1. α-CsCl (Pm-3m), +1.5% biaxial strain in the (111) plane: PBEsol strain energy 1.315 meV/atom, mean in-plane stress σ$_∥$ (positive = tensile) 0.465 GPa